Simulation summary

Within GGA-PBEsol, Al3Ga2P3Se3 (space group Pmm2) (remark: doubtful) is found to have a relative permittivity ε_r (electronic contribution, averaged over directions) of 8.105 and a n_avg (long-wavelength limit, mean over directions) of 2.847.
Within GGA-PBEsol, CaCdAg4S4 (space group C2/m) (remark: without LO-TO splitting) is found to have a highest optical phonon frequency at Γ of 264 cm⁻¹.
BiCuO2 (space group P6_3/mmc) was studied in SevenNet-l3i5+D3(BJ) (machine-learned potential), where its elastic tensor component C44 equals 7.44 GPa, its max. Γ phonon freq. (computed cell) equals 668.9 cm⁻¹ and its VRH Poisson's ratio equals 0.418.
VPt2 (space group Cmcm) was studied in r²SCAN, where its electronic DOS in a window of about ±0.2 eV centered on the Fermi energy equals 0.896 states/eV per atom, its intraband plasma frequency ω_p (isotropic average) equals 3.664 eV and its bulk resistivity × MFP, directional mean equals 12.80 10⁻¹⁶ Ω m².
Within HSE06, MgFePt2 (space group P4/mmm) (under biaxial strain of -0.5% in the (001) plane) is found to have a net magnetization of 1.0 μ_B/atom.
Within HSE06, CaY2F8 (space group C2/m) is found to have a calculated minimum direct energy gap of 9.305 eV.
In3GaP3As (space group R3m) was studied in LDA, where its formation energy from the elements equals -0.2 eV per atom.
Within GW (G0W0 from r²SCAN), AgBO2 (space group C2/c) is found to have a calculated electronic band gap of 3.6 eV.
Within r²SCAN-L, PtAuZn (space group I4mm) is found to have a formation energy from the elements of -0.3 eV per atom.
Within MACE-MPA-0 (machine-learned potential), CaY2Ag2Au (space group I4mm) is found to have a Hill shear modulus of 25.57 GPa, an aggregate Young's modulus Y (VRH) of 65.67 GPa, an elastic tensor component C11 of 89.67 GPa, an elastic tensor component C12 of 30.06 GPa, an elastic tensor component C13 of 33.57 GPa and an elastic tensor component C33 of 82.46 GPa.
ZrTiV2N2 (space group Pm) was studied in PET-OMat-S (machine-learned potential) (remark: without LO-TO splitting), where its highest optical phonon frequency at Γ equals 591 cm⁻¹.
V3Al (space group P4/mmm) was studied in r²SCAN+SOC, where its electronic DOS in a window of about ±0.2 eV centered on the Fermi energy equals 0.696 states/eV per atom and its avg. Fermi velocity v_F equals 3.005 10⁵ m/s.
Rb2MgCdAs2 (space group P-4m2) was studied in r²SCAN, where its a-axis length equals 4.605 Å, its cell length c equals 8.226 Å, its ρ_calc equals 4.354 g/cc and its mean nearest-neighbour (NN) spacing equals 3.025 Å.
Pb3S2Se (space group I4/mmm) was studied in HSE06, where its calculated minimum direct energy gap equals 0.815 eV.
A15 V3Pb was studied in rVV10, where its electronic DOS in a window of about ±0.2 eV centered on the Fermi energy equals 1.553 states/eV per atom.
Mg3Zn5S7Se (space group P3m1) was studied in r²SCAN, where its average electron effective mass equals 0.22 m₀.